r2SCAN run on Ca3Cu4Ge4 [Immm] finished: ΔHf = -0.4 eV/atom
r2SCAN run on ZnV3 [Cmmm] finished: compression modulus = 123 GPa
r2SCAN run on Li2SbS3 [P-1] finished: ΔHf = -0.9 eV/atom
r2SCAN+U run on Fe4P3O12 [Cc] finished: shear modulus G = 45 GPa, Young's modulus (Y) = 121 GPa
r2SCAN run on FeTbCl [R-3m], (0001) face finished: work function φ = 4.8 eV
diffusion Monte Carlo on cohesion (with LDA's fixed nodes, against r2SCAN+rVV10) run on cotunnite-type calcium hydride finished: diffusion Monte Carlo correction to the cohesive energy = -0.13 eV/atom
r2SCAN run on lithium calcium borate (LiCaBO3) [Pbca] finished: compression modulus = 92 GPa
derived from DFT (r2SCAN) run on In2SiS3 [P-1] finished: r²SCAN bandgap before the G₀W₀ correction = 1.88 eV
r2SCAN run on sodium hexafluoroiridate(IV) (Na2IrF6) [P-31m] finished: mass density = 4.92 g cm⁻³, energy above the convex hull of competing phases = 19 meV/atom, cohesive energy of the solid = 3.95 eV/atom
r2SCAN run on ThHo2 [R-3m] (remark: 4f levels left out) finished: theoretical energy gap = 0.0 eV
HSE06 run on Ag2SiS3 [P2_1/c] finished: theoretical energy gap = 2.5 eV
r2SCAN+U+rVV10 run on Mo2LiO4 [Imma] finished: volume per atom = 12 Å³ per atom
Boltzmann equation in PET-MAD, on a structure that the potential relaxed and DFT didn't run on NiTi3C [Cmcm], temperature: 300 finished: mean frequency-normalised phonon linewidth at 300 K from MLIP-based Boltzmann transport = 0.63 %, coherence fraction κC/κL at 300 K (MLIP, BTE) = 1.15 %, MLIP-BTE ratio of four-phonon to total scattering for heat-conducting modes at T = 300 K = 4.1 %, cutoff MFP giving half of the total lattice thermal conductivity at 300 K by the BTE with a machine-learned force field = 32.4 nm
r2SCAN run on Ga2InLa2 [Cmmm] finished: mass density = 6.66 g cm⁻³, energy above the convex hull of competing phases = 23 meV/atom, cohesive energy of the solid = 3.92 eV/atom, density of states at the Fermi level = 0.52 per eV per atom
r2SCAN+U run on Sr2Mn(PO4)(P2O7) [P21/c] (remark: the magnetic order is undecided) finished: maximum atomic magnetic moment μ_max = 3.38 μ_B, μ0M = 0.22 T, lowest energy among non-FM spin configurations, referenced to FM = -1 meV per magnetic atom
r2SCAN+U run on UNiBa2O6 [Fm-3m] (remark: the magnetic order is undecided) finished: maximum atomic magnetic moment μ_max = 1.69 μ_B, μ0M = 0.16 T, lowest energy among non-FM spin configurations, referenced to FM = 0.0 meV per magnetic atom
HSE06 run on indium sulfide (In2S3) [Cc] finished: magnetic moment per atom = 0.0 Bohr magnetons per atom
r2SCAN+DMFT at 600 K with a fixed double counting, paramagnetic run on RuSc2 [I4/mcm] finished: DMFT bandgap Eg in the PM phase = 0.0 eV, m*/m_band (DMFT) = 1.00, DMFT Sommerfeld coefficient per mole of formula units = 4.2 mJ/(mol K²), maximum DMFT instantaneous local moment √⟨m_z²⟩ = 1.40 μ_B, largest long-time local moment (z component, paramagnetic DMFT) = 0.00 μ_B
a fit to the RPA's screening (on r2SCAN's bands) run on AlS [R3m] finished: inverse screening radius = 1.21 Å⁻¹
r2SCAN run on Cs3AuPb4 [Pmmn], (010) surface finished: ionization energy = 1.5 eV
r2SCAN run on Ru3Pt [P-6m2] finished: ΔHf = 0.0 eV/atom
PBEsol+DMFT at 600 K with a fixed double counting, paramagnetic run on BiTi2Zr [Cmcm] finished: DMFT bandgap Eg in the PM phase = 0.0 eV, m*/m_band (DMFT) = 1.21, DMFT Sommerfeld coefficient per mole of formula units = 10.5 mJ/(mol K²), maximum DMFT instantaneous local moment √⟨m_z²⟩ = 1.69 μ_B, largest long-time local moment (z component, paramagnetic DMFT) = 0.22 μ_B
PBEsol+DMFT at 600 K with a fixed double counting run on Al15Rh7Ti8 [Imm2] finished: magnetic-ion share of the DMFT DOS at the gap edge where that share is smaller (0 if gapless or if a wide band sets the gap) = 0.00 %
r2SCAN run on Pt7Sc4Ge6 [Im-3m] finished: volume per atom = 17 Å³ per atom
r2SCAN+rVV10 run on aluminum hydroxide (Al(OH)3) [P2_12_12_1] finished: ΔHf = -1.9 eV/atom; vs lab value: Al2O3(H2O)3 (gibbsite, P21/c): formation enthalpy -2562.7 kJ/mol, or -1.8972 eV/atom (298 K)
r2SCAN+rVV10 run on NbAsTe [Immm] finished: mass density = 7.75 g cm⁻³, energy above the convex hull of competing phases = 67 meV/atom, cohesive energy of the solid = 4.65 eV/atom, density of states at the Fermi level = 0.47 per eV per atom
derived from AFQMC on cohesion (with the RPA's size correction) run on CdLiNaO2 [P3m1] finished: cohesive energy gain due to electron correlation = 1.52 eV/atom
r2SCAN run on Pd2Au5 [C2/c] finished: mass density = 16.93 g cm⁻³, energy above the convex hull of competing phases = 20 meV/atom, cohesive energy of the solid = 3.70 eV/atom, density of states at the Fermi level = 0.27 per eV per atom
evGW0 run on brownmillerite dicalcium aluminate finished: theoretical energy gap = 6.7 eV
r2SCAN run on AlGaFe [I4mm] finished: volume per atom = 13 Å³ per atom
r2SCAN run on In3Ir2Sc3 [P-62m], (21-30) face finished: surface formation energy = 1.4 J m-2
r2SCAN+rVV10 run on Bi4SnPo7 [P-3m1], (10-14) face finished: surface formation energy = 0.4 J m-2